DFT results

1. amorphous InZnO_x (In/Zn = 5/1), O atom (neighbours Zn at 1.95 Å (which has 4 O), In at 2.06 Å (5 O), In at 2.13 Å (6 O)), melt-quench model no. 2, without defects, 1 eV smearing, energy calibration from the experimental ZnO peak position: r2SCAN with a full core hole (remark: not checked against measurements; a learned potential made the glass) absolute height of the 1st of 4 peaks in the oxygen K-edge absorption spectrum 0.76 Mb, oxygen K-edge photoabsorption cross section at peak 2 of 4 0.72 Mb, O K-edge absorption cross section at the 3rd of 4 peaks 0.79 Mb, σ_abs at the 4th of 4 O K-edge maxima 0.45 Mb